Relaxed structures from a DFT study of interstitial Cu at the Sb core of the 30° Shockley partial in AlSb (F-43m)

They can include metastable forms and reference structures, such as a clean host or a free molecule. Learned potentials proposed many of the starting structures, and made any amorphous part.

The defect in the dipole's cell (Al288CuSb288, net moment 1 μB), relaxed in r2SCAN:
577
Lattice="23.3494 -21.4254 1.0394 22.1577 21.4254 -0.9375 0 0 17.4789" pbc="T T T"
Sb 13.612 10.249 -0.4
Al 16.156 11.131 -0.263
Al 31.296 11.145 -0.329
Sb 18.729 6.681 -0.212
Sb 26.311 6.669 -0.179
Al 21.259 7.561 -0.176
Al 28.826 7.555 -0.238
Sb 21.228 10.235 -0.191
Sb 28.792 10.228 -0.241
Al 23.754 11.117 -0.185
Sb 16.182 13.813 -0.234
Al 18.722 14.697 -0.156
Al 26.27 14.67 -0.18
Al 18.797 4.008 -0.14
Al 26.385 3.997 -0.119
Sb 23.751 13.792 -0.146
Sb 26.28 17.349 -0.099
Sb 18.789 17.374 -0.063
Al 16.527 0.442 0.045
Al 24.001 0.435 0.038
Al 21.327 18.281 -0.036
Sb 14.055 -0.47 0.097
Al 14.115 -3.148 0.288
Al 29.269 -3.116 0.252
Sb 31.911 -7.557 0.42
Sb 34.464 -3.908 0.415
Al 11.681 -6.82 0.503
Al 34.445 -6.611 0.523
Sb 11.677 -4.188 0.512
Cu 6.646 1.864 0.471
Sb 9.14 -7.624 0.645
Al 6.656 -3.3 0.742
Al 37.024 -3.064 0.91
Al 4.296 0.443 1.047
Sb 6.762 -0.598 1.06
Sb 44.892 -0.462 1.17
Al 42.394 0.448 1.233
Sb 4.559 3.178 1.306
Sb 37.192 -0.405 1.367
Al 7.234 4.109 1.437
Sb 7.236 6.757 1.484
Al 37.577 4.08 1.616
Sb 37.619 6.741 1.654
Al 9.812 7.561 1.702
Sb 35.071 3.258 1.809
Al 32.586 7.62 1.803
Sb 32.568 10.28 1.83
Al 12.349 11.178 1.761
Sb 12.457 3.055 1.864
Sb 14.913 6.68 1.869
Sb 30.094 6.679 1.938
Sb 17.431 10.247 1.935
Al 14.98 4.001 1.958
Al 30.158 4.003 2.003
Sb 22.526 6.67 2.016
Al 17.45 7.569 1.959
Al 25.047 7.555 2.007
Sb 25.013 10.228 1.996
Al 19.965 11.13 1.992
Al 27.531 11.111 1.952
Sb 19.979 13.808 2.032
Sb 27.522 13.783 1.991
Sb 32.74 -0.453 2.118
Sb 20.076 3.113 2.066
Sb 27.653 3.107 2.069
Al 22.598 3.997 2.08
Al 22.508 14.699 2.05
Sb 22.563 17.378 2.142
Al 25.088 18.288 2.124
Sb 10.382 -0.645 2.2
Sb 25.303 -0.458 2.217
Al 20.232 0.444 2.236
Al 27.813 0.435 2.179
Sb 17.725 -0.45 2.279
Al 12.774 0.41 2.267
Sb 20.401 -18.297 2.396
Al 22.918 -17.385 2.357
Sb 22.987 -14.711 2.439
Al 25.512 -13.821 2.45
Al 22.988 -6.686 2.446
Sb 22.927 -4.014 2.372
Al 17.867 -3.122 2.398
Al 25.448 -3.128 2.379
Al 17.969 -13.802 2.504
Sb 17.975 -11.133 2.53
Sb 25.545 -11.145 2.481
Al 28.076 -10.256 2.529
Al 20.49 -10.245 2.481
Sb 20.469 -7.573 2.462
Sb 28.071 -7.579 2.498
Al 15.416 -6.697 2.543
Sb 15.364 -4.023 2.484
Sb 30.564 -4.01 2.479
Al 33.09 -3.075 2.531
Al 30.604 -6.686 2.58
Al 35.053 0.72 2.617
Sb 33.169 -11.17 2.688
Al 12.935 -10.283 2.669
Sb 12.918 -7.621 2.702
Sb 35.717 -7.551 2.74
Al 10.401 -3.235 2.667
Al 7.877 -6.761 2.849
Sb 7.895 -4.095 2.929
Al 38.267 -6.698 2.98
Sb 38.324 -4.02 3.07
Al 40.886 -3.143 3.17
Sb 3.084 -0.447 3.245
Al 8.201 0.445 3.18
Al 0.585 0.455 3.3
Sb 41.148 -0.473 3.399
Al 38.651 0.4 3.503
Sb 8.5 3.109 3.597
Sb 38.802 3.1 3.749
Sb 11.077 6.623 3.921
Al 36.365 7.612 3.858
Al 11.088 3.919 3.964
Al 33.868 4.179 4.004
Sb 33.828 6.818 3.994
Al 13.615 7.557 4.03
Sb 13.613 10.252 3.972
Al 31.309 11.134 4.037
Al 28.832 7.565 4.128
Sb 28.797 10.236 4.127
Al 16.154 11.139 4.109
Sb 16.173 13.822 4.14
Sb 16.264 3.107 4.182
Sb 31.426 3.107 4.175
Al 18.795 4 4.235
Al 26.386 3.996 4.247
Sb 18.725 6.676 4.159
Sb 26.319 6.67 4.188
Al 21.256 7.56 4.194
Sb 21.23 10.236 4.178
Al 23.756 11.124 4.185
Sb 23.764 13.801 4.223
Al 18.714 14.7 4.219
Al 26.285 14.693 4.191
Al 31.52 0.411 4.328
Sb 23.875 3.108 4.273
Sb 18.771 17.377 4.319
Sb 26.333 17.374 4.278
Al 21.307 18.281 4.34
Sb 21.534 -0.454 4.41
Sb 29.021 -0.46 4.409
Al 16.425 0.439 4.447
Al 24.038 0.437 4.392
Sb 24.166 -18.29 4.535
Al 21.657 -3.124 4.547
Al 19.143 -17.398 4.596
Al 26.699 -17.387 4.623
Sb 26.782 -14.712 4.635
Al 21.726 -13.819 4.634
Sb 24.258 -7.579 4.639
Al 19.206 -6.689 4.648
Sb 19.147 -4.018 4.578
Sb 26.73 -4.022 4.586
Al 29.255 -3.122 4.628
Sb 13.908 -0.473 4.552
Sb 19.211 -14.719 4.671
Al 29.316 -13.811 4.724
Sb 21.748 -11.143 4.663
Sb 29.358 -11.132 4.73
Al 16.717 -10.251 4.725
Al 24.272 -10.254 4.662
Sb 16.695 -7.582 4.711
Al 26.786 -6.695 4.669
Al 14.097 -3.143 4.671
Sb 14.212 -11.158 4.822
Al 31.902 -10.248 4.85
Sb 31.916 -7.554 4.79
Sb 34.482 -3.905 4.779
Al 11.639 -6.713 4.885
Al 34.451 -6.61 4.889
Sb 11.599 -4.031 4.903
Sb 9.136 -7.625 5.016
Al 6.695 -3.154 5.15
Al 35.112 0.719 5.232
Al 37.064 -3.098 5.258
Sb 6.901 -0.47 5.33
Al 4.399 0.452 5.42
Sb 44.819 -0.461 5.563
Al 42.32 0.449 5.638
Sb 37.426 -0.472 5.714
Sb 4.647 3.121 5.717
Al 7.198 4.022 5.774
Sb 7.248 6.7 5.863
Al 37.604 4.082 5.953
Sb 37.628 6.742 6.021
Sb 35.115 3.234 6.132
Al 9.8 7.557 6.069
Al 12.346 11.179 6.13
Sb 12.404 3.043 6.226
Sb 14.9 6.663 6.242
Al 32.579 7.626 6.207
Sb 32.567 10.283 6.215
Al 14.95 3.977 6.331
Al 30.148 4.006 6.34
Sb 30.088 6.682 6.307
Al 17.44 7.557 6.329
Sb 17.426 10.237 6.302
Al 27.531 11.108 6.323
Sb 20.086 3.114 6.435
Sb 27.644 3.107 6.438
Al 22.606 3.999 6.449
Sb 22.53 6.672 6.384
Al 25.051 7.554 6.372
Sb 25.012 10.227 6.365
Al 19.961 11.122 6.361
Sb 19.979 13.799 6.397
Sb 27.517 13.779 6.363
Al 22.506 14.694 6.416
Sb 32.959 -0.391 6.471
Sb 22.56 17.371 6.503
Al 25.081 18.281 6.479
Sb 17.776 -0.458 6.595
Sb 25.273 -0.462 6.606
Al 20.271 0.445 6.576
Al 27.772 0.435 6.579
Al 22.905 -17.385 6.734
Sb 22.925 -4.017 6.746
Sb 20.383 -18.296 6.768
Sb 22.984 -14.71 6.811
Al 25.51 -13.815 6.824
Sb 25.547 -11.138 6.849
Sb 20.468 -7.574 6.836
Al 22.987 -6.689 6.819
Sb 15.383 -4.042 6.835
Sb 30.589 -3.986 6.843
Al 17.882 -3.13 6.756
Al 25.444 -3.13 6.751
Al 12.661 0.413 6.774
Al 17.976 -13.801 6.87
Sb 17.977 -11.132 6.902
Al 20.492 -10.246 6.853
Al 28.078 -10.245 6.904
Sb 28.08 -7.567 6.869
Al 15.429 -6.713 6.902
Al 30.617 -6.668 6.948
Al 33.121 -3.04 6.888
Al 12.939 -10.301 7.013
Sb 12.932 -7.645 7.012
Sb 33.168 -11.173 7.059
Sb 35.711 -7.55 7.113
Al 7.871 -6.769 7.221
Al 10.38 -3.284 7.187
Sb 7.867 -4.109 7.313
Al 38.259 -6.694 7.361
Sb 38.303 -4.014 7.467
Al 40.863 -3.133 7.552
Sb 3.089 -0.459 7.563
Al 0.601 0.46 7.633
Al 7.998 0.479 7.603
Sb 10.37 -0.667 7.801
Sb 41.051 -0.456 7.818
Al 38.546 0.476 7.962
Sb 8.467 3.112 7.969
Sb 38.783 3.15 8.134
Al 36.364 7.609 8.226
Al 11.063 3.926 8.333
Al 33.866 4.054 8.347
Sb 11.067 6.627 8.29
Sb 13.612 10.251 8.339
Sb 33.853 6.725 8.352
Al 13.607 7.557 8.399
Al 31.296 11.137 8.409
Sb 16.279 3.111 8.544
Sb 31.39 3.133 8.533
Sb 18.731 6.683 8.527
Al 28.826 7.553 8.501
Sb 21.23 10.237 8.549
Sb 28.791 10.225 8.497
Al 16.155 11.132 8.477
Sb 16.181 13.813 8.505
Al 31.605 0.471 8.615
Sb 23.874 3.106 8.647
Al 18.803 4.01 8.599
Al 26.387 3.996 8.62
Sb 26.311 6.669 8.56
Al 21.261 7.563 8.563
Al 23.755 11.121 8.554
Sb 23.755 13.797 8.594
Al 18.72 14.697 8.583
Al 26.274 14.686 8.561
Sb 26.3 17.362 8.645
Sb 29.097 -0.451 8.744
Sb 18.783 17.373 8.676
Al 21.319 18.28 8.704
Sb 21.504 -0.454 8.793
Al 24.01 0.435 8.776
Al 16.573 0.452 8.778
Sb 24.166 -18.288 8.901
Al 26.699 -17.38 8.926
Al 21.65 -3.124 8.919
Sb 14.115 -0.49 8.85
Al 19.141 -17.391 8.974
Sb 19.209 -14.713 9.044
Sb 26.781 -14.705 9.004
Al 21.726 -13.817 9.005
Sb 21.752 -11.141 9.034
Al 24.275 -10.251 9.032
Sb 24.264 -7.576 9.009
Al 19.198 -6.69 9.021
Al 26.791 -6.687 9.038
Sb 19.139 -4.017 8.952
Sb 26.74 -4.012 8.954
Al 14.143 -3.172 9.031
Al 29.269 -3.116 8.992
Al 29.322 -13.824 9.08
Sb 29.358 -11.141 9.098
Al 16.709 -10.257 9.097
Sb 16.686 -7.586 9.087
Sb 14.196 -11.15 9.196
Al 31.898 -10.248 9.218
Sb 31.911 -7.555 9.16
Al 11.689 -6.869 9.239
Sb 11.711 -4.239 9.246
Sb 34.463 -3.906 9.155
Al 34.444 -6.609 9.263
Sb 9.139 -7.633 9.382
Al 6.647 -3.154 9.514
Al 37.024 -3.063 9.649
Sb 6.697 -0.462 9.714
Al 4.247 0.482 9.798
Sb 44.872 -0.464 9.913
Al 42.38 0.45 9.975
Sb 37.193 -0.404 10.107
Sb 4.608 3.141 10.064
Al 7.177 4.013 10.142
Sb 7.238 6.694 10.236
Al 37.577 4.079 10.356
Sb 37.619 6.74 10.397
Al 9.79 7.556 10.438
Sb 35.07 3.258 10.548
Al 32.587 7.615 10.542
Al 12.345 11.176 10.499
Sb 12.443 3.073 10.569
Sb 14.913 6.683 10.606
Sb 32.571 10.274 10.567
Al 14.973 4.004 10.692
Al 30.159 4.002 10.743
Sb 30.094 6.677 10.677
Al 17.45 7.569 10.698
Al 25.049 7.556 10.745
Sb 17.43 10.246 10.674
Sb 25.014 10.229 10.735
Al 19.964 11.129 10.731
Al 27.533 11.111 10.691
Sb 27.524 13.783 10.726
Sb 10.442 -0.674 10.754
Sb 20.08 3.115 10.806
Sb 27.653 3.107 10.809
Al 22.601 3.999 10.819
Sb 22.528 6.672 10.755
Sb 19.976 13.806 10.771
Al 22.504 14.695 10.788
Sb 32.74 -0.452 10.858
Al 27.814 0.435 10.92
Sb 22.553 17.371 10.88
Al 25.075 18.277 10.853
Sb 17.752 -0.452 11.013
Sb 25.304 -0.457 10.96
Al 12.83 0.442 10.971
Al 20.252 0.446 10.973
Sb 20.392 -18.296 11.135
Al 22.908 -17.386 11.097
Sb 22.929 -4.014 11.113
Al 17.882 -3.125 11.136
Al 25.45 -3.127 11.119
Sb 22.986 -14.711 11.18
Al 17.969 -13.804 11.244
Al 25.511 -13.816 11.19
Sb 25.543 -11.14 11.221
Al 20.491 -10.246 11.222
Sb 20.47 -7.574 11.204
Sb 28.07 -7.576 11.239
Al 22.989 -6.686 11.185
Sb 15.384 -4.037 11.226
Sb 30.564 -4.009 11.219
Sb 17.976 -11.134 11.272
Al 28.075 -10.252 11.269
Al 15.426 -6.71 11.282
Al 30.604 -6.685 11.321
Al 33.09 -3.075 11.271
Sb 33.165 -11.174 11.427
Al 12.94 -10.297 11.409
Sb 12.93 -7.639 11.441
Al 10.409 -3.288 11.365
Al 35.054 0.72 11.358
Sb 35.715 -7.553 11.479
Al 7.878 -6.759 11.582
Sb 7.891 -4.095 11.644
Al 38.264 -6.699 11.719
Sb 38.321 -4.021 11.81
Al 8.175 0.441 11.782
Al 40.883 -3.143 11.91
Sb 3.052 -0.464 11.975
Al 0.566 0.459 12.039
Sb 41.145 -0.474 12.144
Al 38.649 0.399 12.246
Sb 8.507 3.079 12.305
Sb 38.798 3.1 12.491
Sb 11.077 6.624 12.649
Al 36.365 7.613 12.602
Al 11.084 3.922 12.686
Al 33.869 4.18 12.745
Sb 33.828 6.819 12.736
Sb 13.613 10.252 12.709
Al 13.614 7.558 12.767
Al 16.153 11.139 12.848
Al 31.312 11.132 12.773
Sb 16.263 3.113 12.916
Sb 31.426 3.107 12.915
Sb 18.727 6.678 12.898
Sb 26.319 6.67 12.927
Al 21.257 7.561 12.933
Al 28.833 7.565 12.867
Sb 21.231 10.236 12.917
Sb 28.798 10.236 12.865
Al 23.757 11.123 12.924
Sb 16.173 13.822 12.879
Al 26.287 14.689 12.927
Sb 23.875 3.108 13.014
Al 18.795 4.003 12.972
Al 26.386 3.996 12.987
Sb 23.765 13.8 12.961
Al 18.713 14.699 12.958
Sb 26.334 17.368 13.003
Al 24.038 0.438 13.135
Al 31.52 0.412 13.068
Sb 18.769 17.376 13.059
Al 21.304 18.28 13.079
Sb 13.932 -0.47 13.247
Sb 21.534 -0.453 13.156
Sb 29.02 -0.459 13.15
Al 16.442 0.447 13.164
Sb 24.154 -18.289 13.274
Al 19.138 -17.397 13.336
Al 26.687 -17.38 13.282
Sb 19.148 -4.017 13.323
Sb 26.729 -4.019 13.327
Al 21.658 -3.124 13.289
Sb 19.209 -14.718 13.412
Sb 26.776 -14.705 13.377
Al 21.724 -13.819 13.372
Al 29.315 -13.816 13.442
Sb 21.747 -11.142 13.404
Al 24.269 -10.249 13.4
Sb 24.256 -7.576 13.38
Al 19.206 -6.688 13.39
Al 26.784 -6.691 13.408
Al 14.106 -3.142 13.397
Al 29.255 -3.121 13.369
Sb 29.357 -11.135 13.466
Al 16.718 -10.252 13.468
Sb 16.696 -7.583 13.457
Sb 31.916 -7.556 13.53
Sb 34.481 -3.906 13.52
Sb 14.212 -11.157 13.57
Al 31.9 -10.25 13.588
Al 11.643 -6.71 13.609
Al 34.451 -6.611 13.629
Sb 11.607 -4.025 13.618
Sb 9.142 -7.628 13.743
Al 6.697 -3.161 13.865
Al 37.064 -3.099 13.999
Sb 6.925 -0.477 13.996
Al 35.112 0.719 13.973
Al 4.414 0.444 14.108
Sb 44.82 -0.462 14.31
Al 42.32 0.449 14.383
Sb 4.624 3.119 14.405
Sb 37.425 -0.473 14.457
Al 7.167 4.012 14.451
Sb 7.247 6.691 14.582
Al 37.604 4.082 14.696
Sb 37.627 6.743 14.764
Al 9.8 7.546 14.8
Sb 12.412 3.059 14.944
Sb 35.115 3.235 14.873
Al 32.58 7.631 14.947
Al 12.345 11.175 14.869
Sb 14.905 6.671 14.979
Sb 30.088 6.684 15.047
Sb 17.429 10.241 15.041
Sb 32.566 10.288 14.955
Al 14.955 3.988 15.069
Al 30.148 4.008 15.081
Sb 22.529 6.671 15.124
Al 17.444 7.563 15.068
Al 25.05 7.554 15.112
Sb 25.013 10.227 15.104
Al 19.964 11.125 15.099
Al 27.532 11.108 15.061
Sb 19.981 13.802 15.136
Sb 27.521 13.779 15.099
Sb 32.959 -0.391 15.212
Sb 20.083 3.115 15.174
Sb 27.645 3.108 15.178
Al 22.603 3.998 15.189
Al 22.509 14.695 15.153
Sb 22.565 17.373 15.239
Al 25.089 18.28 15.202
Sb 17.755 -0.452 15.338
Sb 25.271 -0.461 15.349
Al 20.255 0.445 15.318
Al 27.77 0.436 15.321
Al 12.647 0.42 15.427
Sb 20.377 -18.296 15.508
Al 22.896 -17.386 15.466
Sb 22.98 -14.71 15.549
Sb 22.923 -4.015 15.489
Al 17.872 -3.124 15.494
Al 25.443 -3.129 15.493
Al 17.975 -13.8 15.612
Al 25.503 -13.805 15.553
Sb 17.976 -11.13 15.646
Sb 25.544 -11.131 15.588
Al 20.491 -10.244 15.594
Al 28.077 -10.242 15.636
Sb 20.466 -7.572 15.579
Sb 28.08 -7.565 15.607
Al 15.422 -6.702 15.642
Al 22.985 -6.687 15.56
Sb 15.372 -4.03 15.578
Sb 30.589 -3.987 15.583
Al 33.121 -3.04 15.628
Al 30.617 -6.669 15.687
Sb 33.168 -11.182 15.797
Al 12.934 -10.283 15.755
Sb 12.922 -7.623 15.756
Sb 35.711 -7.553 15.853
Al 10.396 -3.221 15.889
Al 7.88 -6.78 15.951
Sb 7.899 -4.12 16.008
Al 38.258 -6.696 16.101
Sb 38.304 -4.015 16.208
Al 40.864 -3.134 16.293
Sb 3.13 -0.459 16.282
Al 8.043 0.413 16.285
Sb 10.426 -0.63 16.406
Al 0.629 0.454 16.367
Sb 41.053 -0.457 16.563
Sb 8.504 3.141 16.641
Al 38.548 0.475 16.704
Sb 38.785 3.149 16.876
Sb 11.068 6.614 17.028
Al 36.362 7.616 16.966
Al 11.138 3.912 17.106
Al 33.866 4.057 17.087
Sb 33.853 6.728 17.093
Al 13.611 7.554 17.138
Sb 16.274 3.108 17.283
Sb 31.39 3.134 17.273
Al 31.605 0.472 17.354
Sb 23.871 3.106 17.386
Sb 21.491 -0.452 17.535
Sb 29.097 -0.45 17.484
Sb 24.162 -18.291 17.632
Al 26.685 -17.37 17.599
Al 19.143 -17.392 17.716
Sb 26.775 -14.7 17.732
Al 21.726 -13.816 17.743
Sb 24.264 -7.576 17.75
Sb 19.129 -4.012 17.693
Sb 26.74 -4.013 17.693
Al 21.642 -3.123 17.66
Sb 19.21 -14.714 17.785
Al 29.313 -13.817 17.785
Sb 21.752 -11.141 17.774
Sb 29.357 -11.137 17.83
Al 24.274 -10.251 17.773
Al 16.705 -10.25 17.837
Sb 16.678 -7.578 17.828
Al 19.192 -6.685 17.761
Al 26.791 -6.687 17.777
Sb 14.192 -11.14 17.936
Al 31.901 -10.251 17.954
